First-principles data

Task: estimate the rev-vdW-DF2 result for H2O adsorbed on Ru(0001) precovered with 1.9 chd per nm² (1.59 nm² cell, chd: 1,3-cyclohexadiene) (remark: this method missed its lab check on clean surfaces; the clean surface's cell may differ in width).
Answer: weakening of adsorption relative to the clean surface (positive if weaker) 0.09 eV

Q: What does PBEsol ΔSCF on r2SCAN+rVV10 geometries give for a C atom (in C6H18N3Ti; bonded to 3 H and N; one of 6 alike) of the adsorbed product of the step O-H* + Ti(NMe2)4 → O-Ti(NMe2)3* + HNMe2 on AlN(10-10) with one OH adsorbed at each top-layer Al site and one H at each top-layer N site (adsorbate coverage of 1.08 per nm²) (remark: its lab check passed, but had no case like this; the surface is metastable, as it has a lower form; the product may have lower forms)?
A: The BE(C 1s) relative to E_vac of the surface prior to adsorption (single-line experimental calibration) is 290.57 eV.

Task: estimate the harmonic transition-state theory on rev-vdW-DF2 result for Ta(CH₃O)(NH₃)(ads) → Ta(CH₃O)(NH₂)(ads) + H(ads) on ε-TaN(10-11) (N termination) (remark: this method missed its lab check on barriers).
Answer: base-10 logarithm of the forward reaction rate constant in s⁻¹ at 200 °C 8.7, base-10 logarithm of the forward reaction rate constant in s⁻¹ at 300 °C 9.4, base-10 logarithm of the forward reaction rate constant in s⁻¹ at 400 °C 9.8 and base-10 logarithm of the per-site reverse rate constant in s⁻¹ at 300 °C and unit coverages -4.7

Q: What does r2SCAN+rVV10 give for the reaction H(g) + F* → HF(g) (abstraction by a radical) at a surface Si atom at a step's edge on otherwise H-passivated 4H-SiC(000-1) surface with bilayer-high steps (adjacent Si-H group, surface supercell of 2.62 nm²)?
A: The Bader charge of reacting Si (TS) is 2.65 e, the Bader charge of reacting F (TS) is -0.81 e and the Bader charge of reacting H (TS) is 0.30 e.

Task: estimate the r2SCAN+rVV10 result for a top Zr atom (originally bonded to 6 F) carrying 3 OCH3 (the surface has 3 F fewer) on β-ZrF₄(-111) slab (1.80 nm² surface cell) (remark: a state may be metastable).
Answer: Bader partial charge on the zirconium atom 2.78 e, sum of the Bader charges of the ligands -1.78 e, outward displacement Δz of the zirconium atom 0.01 Å, d_min(Zr–surface) 2.04 Å and remaining back-bond count of the Zr atom to the surface 3

Q: What does LAK on r2SCAN geometries give for an O atom (bonded to 1 In, 1 Ga and 1 Zn; 3.40 Å from the defect) at an O vacancy (charge 0; the missing O was bonded to 4 In; nearest metals In at 2.0 Å, In at 2.1 Å, In at 2.5 Å, In at 2.7 Å and Ga at 3.4 Å) in amorphous In-Ga-Zn-O (In:Ga:Zn = 4:1:1) (remark: such values missed their lab check; a learned potential made the glass)?
A: The ¹⁷O quadrupole coupling C_Q (eQV_zz/h) is 4.92 MHz.

Q: What does LAK on r2SCAN geometries give for an O atom (bonded to 3 Ga and 1 Zn; to 3 Ga without the defect; 3.60 Å from the defect) at interstitial H (charge -1; as a hydroxyl; nearest metals Ga at 2.3 Å, Zn at 2.4 Å, Zn at 2.6 Å, Zn at 2.7 Å and Zn at 3.0 Å) in amorphous Ga-Zn oxide (Ga:Zn = 1:2) (remark: such values missed their lab check; a learned potential made the glass; metals trap two of the electrons, and in HSE06 such forms are almost never as stable as charge +1; includes a lasting rearrangement of the glass)?
A: The ¹⁷O quadrupole coupling C_Q (eQV_zz/h) is 3.63 MHz.

Q: What does PBEsol on HSE06 geometries give for Sr_Zr in monoclinic ZrO₂ (charge -1, spin 1/2, about C1 symmetry, nucleus: Sr with 7 O at 2.29 to 2.49 Å, part of the defect, 2.38 Å from the atom with the most spin) (remark: this charge is never the stable one)?
A: The net unpaired spin inside the atomic Voronoi polyhedron is 0.018 electrons.

Task: estimate the rev-vdW-DF2 result for the loss of one H atom from adsorbed CH₂CC to the Si/Ti-terminated Ti₅Si₃(0001) surface, leaving CHCC* and H* (remark: this method missed its lab check; the program warned about an electronic state).
Answer: energy barrier for the surface reaction from the adsorbed initial state 0.92 eV

Task: estimate the harmonic transition-state theory on r2SCAN+rVV10//rev-vdW-DF2 result for the reaction Co(iPr-dad)2* → Co(iPr-dad)* + iPr-dad* on Co/Si-terminated CoSi(100) precovered with 0.6 iPr-dad per nm² (1.56 nm² cell, iPr-dad: 1,4-diisopropyl-1,4-diazabutadiene) (remark: the same calculation in rev-vdW-DF2 missed its lab check on clean surfaces' barriers; the energy of spin polarization is rev-vdW-DF2's; close to its periodic image, so may depend on the cell's size; a lower path may have been missed; only an estimate, as no saddle converged; the slab's lower magnetic state isn't used; may be too fast, as any rise to the separated fragments isn't counted; may be off by tenths of an eV, from the treatment of spin).
Answer: base-10 logarithm of the forward reaction rate constant in s⁻¹ at 200 °C -5.8, base-10 logarithm of the forward reaction rate constant in s⁻¹ at 300 °C -2.7 and base-10 logarithm of the forward reaction rate constant in s⁻¹ at 400 °C -0.5

Q: What does B3LYP-D4/C-PCM give for the fourth transition state in the aqueous cleavage of the Si-O bond of SiF3-OGa(OH)2(H2O) (a cluster model of a silicate of Ga) by HF with H3O⁺ (3 further explicit waters, etchant at 1 mol/L, its parts already together, associative path; at this point: Si-O breaks)?
A: The d(Si–O) for the bond to the leaving group is 2.876 Å and the absolute value of the imaginary frequency is 80 1/cm.

Q: What does BEEF-vdW on rev-vdW-DF2 geometries give for an ordered monolayer of the alkene C12H7F17 (Ge-H* + R-CH=CH2 → Ge-CH2CH2R*, R = 1H,1H,2H,2H-perfluorodecyl) on H–Ge(111) (one H on each surface Ge) (grafting density 3.61 molecules/nm², 2 per simulation cell) (remark: this kind of calculation missed its lab check; such changes were mostly too negative)?
A: The Φ_coated − Φ_uncoated (step in E_vac at zero band bending) is 0.98 eV.